Calculated properties

[r2SCAN+rVV10] shorted capacitor of polar (Pca21) Hf0.5Zr0.5O2 (001) on Ti-ended TiN(111) and under Ir(111), 8 cation planes thick, ordered alloy, rock-salt TiN and fcc Ir strained to fit the film, abrupt single-domain model, polarization counted from cubic fluorite, polarized away from the top interface, at the interface that the polarization points toward (remark: not checked against measurements; the top electrode is strained by up to 6.9%; the film became distorted at an interface; the film reconstructed here): Zr(film)–Ti(electrode) contacts per unit interface area = 13.9 per nm², smallest interatomic separation between film-side Zr and electrode-side Ti = 2.91 Å, average length of interfacial contacts between Zr atoms of the film and Ti atoms of the electrode = 3.39 Å